DFT results

Crystal & Space group & System & Theory & Remark & Result \\
\hline
GaN & - & Sc_Ga center, charge state 0 & DFT-r2SCAN & - & Bader charge of N (mean over 4 atoms 2.1 Å from the defect's centre) -1.67 e; Bader charge of N (one atom 3.2 Å from the defect's centre) -1.62 e; Bader charge of Ga (mean over 10 atoms 3.2 Å from the defect's centre) 1.61 e; Bader charge of N (mean over 2 atoms 3.7 Å from the defect's centre) -1.62 e; Bader charge of Ga (one atom 5.1 Å from the defect's centre) 1.61 e \\
dissociation of SiH3I* into SiH2I* and H* on the Si-terminated HfSi(210) surface (lattice parameters b < c < a) & - & - & r²SCAN+rVV10//rev-vdW-DF2 & the same calculation in rev-vdW-DF2 missed its lab check; the barrier may be far too high, as the path may not begin at the reactant's lowest pose; it probably has a faster way to split & activation barrier from the adsorbed reactant 0.54 eV; energy of the transition state relative to the gas-phase reactant -1.51 eV \\
Si(111) with each topmost Si atom capped by a single OH group & - & band of the bend of OH bonded to Si (4 modes per cell) at the reacting site after the step O-H* + SiMe3(NMe2) → O-SiMe3* + HNMe2, in-plane cell area of 1.2 nm² & r²SCAN+rVV10 & an idealized termination; the product may have lower forms & harmonic wavenumber of the band's lowest mode 901 cm-1; harmonic wavenumber of the band's highest mode 937 cm-1 \\
Al4Sb3As & P-43m & Cl on Sb's site, an ordered alloy & DFT-HSE06 & spin-orbit coupling matters here, and is left out & transition level above valence band (+2/0) 0.71 eV; transition level below conduction band (+2/0) 0.72 eV \\
W2C & P-31m & manganese diffusion via vacancies, replacing tungsten, with a tungsten-site vacancy as its partner & RPBE on r²SCAN geometries & the same calculation in r2SCAN missed its lab check; a lower path may be missing & activation energy of diffusion at a fixed vacancy concentration 2.52 eV \\
monolayer WS2 & - & one impact of a neutral 25 eV Ar atom, 0° incidence, targeted 0.1 Å from the highest W, straight-line path 1.77 Å from one top-layer S atom and 1.80 Å from another, 0 K slab, z positive into the surface from the host's highest atom & r²SCAN molecular dynamics & one trajectory, not a mean & kinetic energy of the slab (at 152.9 fs) 8.19 eV; kinetic energy of the slab (at 693.7 fs) 5.78 eV \\
monoclinic Ga2O3 & - & Sb_Ga center, charge +1, spin 1/2, on the Ga site with 6 O at a mean 2.00 Å, about Cs symmetry, nucleus: Ga with 4 O at 1.82 to 1.85 Å, 3.42 Å from the atom with the most spin, mean of 2 alike & DFT-HSE06 & this charge is never the stable one; the isotropic part lacks core polarization & principal ⁶⁹Ga hyperfine value (smallest in size) 61.8 MHz; principal ⁶⁹Ga hyperfine value (middle in size) 61.9 MHz; principal ⁶⁹Ga hyperfine value (largest in size) 69.5 MHz \\
Si-Si bond oxidation by H2O2 in water (silicon cluster model Si(SiH3)(OH)2-SiH3) & - & [etchant] = 1 mol/L, no additional explicit waters, single-step oxidation & r²SCAN-D4/SMD//B3LYP-D4 & this method missed its lab check & Gibbs energy barrier at 25 °C (largest rise from the reactants or any minimum reached first) 69.9 kJ/mol; log10 of the Eyring rate per bond in s⁻¹ (25 °C, 1 mol/L of etchant) 0.5 \\
zinc-blende ZnS(110) with 1 ML of H2S (one per surface Zn), one-third dissociated into SH and H & - & band of the S-H stretch of weakly hydrogen-bonded SH2 bonded to Zn (the highest in wavenumber of 3 such; one mode per cell) at the reacting site before the step S-H* + SiMe3(NMe2) → S-SiMe3* + HNMe2, in-plane cell area of 1.2 nm² & rev-vdW-DF2 & - & mean length of the stretching bonds 1.377 Å \\
LuAl2 & Fd-3m & nearest-neighbor V_Al–O_i pair & RPBE + defect scattering theory & not checked against measurements & residual resistivity in the dilute limit 34.7 μΩ cm per at.% \\
the reaction Al(Me-amd)I2* → Al(Me-amd)I* + I* on Al/Cu-terminated η2-CuAl(001) (axes b < c < a) & - & Me-amd: N,N'-dimethylacetamidinate & rev-vdW-DF2 & - & Al-I distance in the transition state (breaking bond) 3.64 Å; magnitude of the transition state's imaginary frequency (rigid slab) 17 cm-1; net Bader charge on the adsorbate in the transition state -1.69 e; zero-point correction to the forward barrier 0.00 eV \\
bare (110)-oriented molybdenum surface & - & C atom (in C4H12N2Ti; bonded to 3 H and N; C-N 1.44 Å) of the adsorbed product of the step Ti(NMe2)3* → Ti(NMe2)2* + NMe2* (earlier: Ti(NMe2)4 dissociates at its bond to NMe2), adsorption density 0.89 nm⁻² & RPBE ΔSCF on r²SCAN+rVV10 geometries & its lab check passed, but had no case like this; the product may have lower forms; the hole is probably overscreened in this small cell & core-level C 1s binding energy (from the Fermi level, calibrated to one measured line) 285.61 eV \\
Al(CH3CH(CH2)CH3)2(CH3O) adsorbed on Al-terminated D023-ZrAl3(110) & - & - & detailed balance with unit sticking on rev-vdW-DF2 & this method missed its lab check on binding energies; some starts fell apart, so it may be short-lived & log10 of the desorption rate constant in s⁻¹ (200 °C) -3.3; log10 of the desorption rate constant in s⁻¹ (300 °C) 0.7; log10 of the desorption rate constant in s⁻¹ (400 °C) 3.5 \\
the aqueous conversion of [Pb(H2PO4)2(H2O)3] (roughly square pyramidal, singlet, ligand bound by 2 phosphoryl O, protonated at phosphoryl O ×4) to [Pb(H2PO4)2(H2O)] (trigonal pyramidal, singlet, ligand bound by 2 phosphoryl O, protonated at phosphoryl O ×4) & - & balanced by liquid water; ligand, in any protonation state: phosphate & LC-ωPBE-D3(BJ)/SMD//B3LYP-D4 with no outer waters & not checked against measurements & standard Gibbs energy change at 25 °C -13.1 kJ/mol \\
m-ZrO2 & - & Be_Zr center, N↑ − N↓ equivalent to 0 μB at q = 0 and 1 μB at q = -1, higher-lying local minimum at q = 0 & DD-r²SCAN & it has rearranged away from the named sites; the same atoms are lower as another defect; a lower electronic state was found; one charge is never the lowest (negative U); the host also self-traps holes; such barriers missed their lab check, and real ones can be far lower & classical capture barrier from the configuration-coordinate curves (hole capture at charge -1) 0.31 eV \\
hydroxylated α-cristobalite SiO2(101) (single silanols, 4.9 OH/nm²) & - & band of the scissor of CH2 bonded to C and Mo (one mode per cell) at the reacting site after the step O-MoCl4* + AlEt3 → O-MoEtCl3* + AlEt2Cl (earlier: MoCl5 binds at O-H and loses Cl as HCl), in-plane cell area of 1.6 nm² & rev-vdW-DF2 & not checked against measurements; the product may have lower forms & infrared intensity (per cell, field normal to the surface) 3.7 km/mol \\